First-principles data

When a C atom (in C8H19MoN2S; bonded to N and 3 C; one of 2 alike) of the adsorbed product of the step O-Mo(NtBu)2(NMe2)* + H2S → O-Mo(NtBu)2(SH)* + HNMe2 (earlier: Mo(NtBu)2(NMe2)2 binds at O-H and loses NMe2 as HNMe2) on α-cristobalite SiO2(101) with 4.9 Q³ silanols/nm² (adsorption density 0.61 nm⁻²) is calculated with r2SCAN+rVV10 (remark: the product may have lower forms), the C-N bond distance is 1.45 Å, the bond distance R(C–C) is 1.53 Å and the height above the topmost non-hydrogen atom of the adsorbate-free surface is 2.7 Å. We ran r2SCAN+rVV10 on a C atom (bonded to N and 3 C; one of 2 alike) of intact adsorbed W(NtBu)2(NMe2)2 on amorphous Al2O3 with a surface OH density of 7.2 nm⁻² (adsorption density 0.45 nm⁻²) (remark: one small patch, and a learned potential made the glass; the surface is metastable, as it has a lower form; at best metastable, as a reacted form is lower) and found that its C-N bond distance is 1.45 Å, its smallest bonded C–C distance is 1.53 Å, its maximum bond distance r_max(C–C) is 1.54 Å and its height above the topmost non-hydrogen atom of the adsorbate-free surface is 3.1 Å.